Within ωB97M-V//r²SCAN+rVV10, the reaction SiHCl3(g) + H* → SiHCl2* + HCl(g) (exchange with a surface group; the two bonds swap partners) at a surface Si atom at a step's edge on H-terminated Si(001)-(2×1) stepped surface whose SB step edges are not rebonded (4.73 nm² cell) (remark: not checked against measurements) is found to have an activation energy from the adsorbed state of 2.65 eV, an E$_{TS}$ relative to separated reactants of 2.25 eV, a reverse activation energy from the adsorbed products of 1.66 eV and an energetic span of the reaction path, desorption included (largest rise from any state to a later one) of 2.65 eV.
The reaction Mo(PhEt)2 → Mo(PhEt)* + PhEt* (Mo(PhEt)2 = bis(ethylbenzene)molybdenum) at a full inhibitor layer of pyridine (bound by pyridine → C5H4N* + ½ H2; 4.6 per nm²), less one molecule per cell, on clean Mo(110) (1.54 nm² cell) was studied in rev-vdW-DF2//r²SCAN+rVV10 (remark: not checked against measurements; from a constrained structure, not a true saddle), where its activation barrier from the adsorbed state equals 5.12 eV.
The reaction Si-H* + SiMe3(NMe2) → Si-NMe2* + SiHMe3 (SiMe3(NMe2) = (dimethylamino)trimethylsilane) on Si0.5Ge0.5(100)-(2×1), with one H on each dimer atom (1.22 nm² cell) was studied in HSE06-D3(BJ)//r²SCAN+rVV10 (remark: r2SCAN+rVV10 missed its lab check on barriers; one random arrangement of the alloy), where its activation barrier from the adsorbed state equals 1.25 eV and its E$_{TS}$ relative to the separated reactants equals 0.66 eV.
The etch step (*O)SiF3 + HCl(g) + H2O(g) → *OH + H2O(g) + SiClF3(g) (HCl breaking the last Si-O back bond, with H2O as the proton's relay; once the site has reacted with 1 HF) on α-quartz SiO$_2$(0001) surface with 9.7 geminal OH groups per nm² (1.44 nm² cell) was studied in r²SCAN+rVV10 (remark: this method missed its lab check on barriers; a proton is already shared or passed in the adsorbed state), where its activation energy from the adsorbed state equals 1.31 eV.
The etch step (*N)2SiF2 + H2O(g) → (*N)SiF2(OH) + *NH (H2O breaking the Si-N back bond; once the site has reacted with 1 HF) on amorphous Si3N4 with 4.3 NH2 and 4.3 NH per nm² (at the Si that starts bonded to F at 1.59, F at 1.61, N at 1.73 and N at 1.75 Å, whose 1.73 Å bond breaks, 1.16 nm² cell) was studied in rev-vdW-DF2//r²SCAN+rVV10 (remark: r2SCAN+rVV10 missed its lab check on barriers; its edge-sharing tetrahedra may be unusually reactive; one patch of a glass that a learned potential made; one site of one small amorphous model; the surface is metastable, as it has a lower form), where its activation energy from the adsorbed state equals 1.55 eV, its TS energy relative to isolated reactants equals 1.13 eV and its reverse barrier height equals 0.41 eV.
Within rev-vdW-DF2//r²SCAN+rVV10, the reaction O-H* + HfCp(NMe2)3 → O-Hf(NMe2)3* + CpH (HfCp(NMe2)3 = (cyclopentadienyl)tris(dimethylamido)hafnium) on hydroxylated ZrO$_2$(-111) in the monoclinic phase, with 4.5 bridging OH/nm² (1.33 nm² cell) (remark: r2SCAN+rVV10 missed its lab check on barriers; a lower, reacted state exists; includes a rearrangement of the surface; other bonds change too) is found to have an activation barrier from the adsorbed state of 0.55 eV.
Within ωB97M-V//r²SCAN+rVV10, the reaction Ge-H* + SiMe3(NMe2) → Ge-NMe2* + SiHMe3 (ligand's swap with surface hydrogen) on Ge(100)-(2×1):H, one H per surface dimer atom (1.28 nm² cell) (remark: not checked against measurements) is found to have an activation energy from the adsorbed state of 1.72 eV, an E$_{TS}$ relative to separated reactants of 1.21 eV, a reverse activation energy from the adsorbed products of 1.22 eV and an energetic span of the reaction path, desorption included (largest rise from any state to a later one) of 1.72 eV.
The reaction O-H* + Sn(NMe2)4 → O-Sn(NMe2)3* + HNMe2 (first ligand exchange) on hydroxylated monoclinic HfO2(-111), with 2.3 terminal OH and 2.3 bridging OH per nm² (1.31 nm² cell) was studied in RPBE//r²SCAN+rVV10 (remark: r2SCAN+rVV10 missed its lab check on barriers), where its activation energy from the adsorbed state equals 0.14 eV, its E$_{TS}$ relative to separated reactants equals 1.30 eV, its reverse activation energy from the adsorbed products equals 0.79 eV and its energetic span of the reaction path, desorption included (largest rise from any state to a later one) equals 1.30 eV.
The etch step *RhCl2 + *Cl → RhCl3(g) (the Rh is an adatom, and takes Cl from the terrace) on Cl-covered Rh(111) (4.0 Cl atoms per nm² on the terrace) (0.99 nm² cell) was studied in r²SCAN+rVV10 (remark: not checked against measurements; a higher saddle may lie on the way; its electronic state is in doubt; r2SCAN+rVV10's magnetism here may be an artefact), where its kinetic barrier equals 0.31 eV and its reverse activation energy from the adsorbed products equals 0.06 eV.
Within r²SCAN+rVV10, the reaction MoF6 → MoF5* + F* on (2×1)-O/W(110) with 1/2 ML of O at 3-fold sites (1.13 nm² cell) (remark: this method missed its lab check on barriers; includes a rearrangement of the surface) is found to have an activation barrier from the adsorbed state of 0.10 eV.
The reaction SiCl2(g) → SiCl2* (addition to dangling bonds; the Si atom bridges the two sites) at an atom of a step's edge and the lower terrace's nearest (bare C and bare Si) on bilayer-stepped 4H-SiC(0001), otherwise H-saturated (2.62 nm² cell) was studied in r²SCAN+rVV10 (remark: this method missed its lab check on barriers; no saddle was found), where its reaction barrier referenced to the starting point of the path equals 0.00 eV.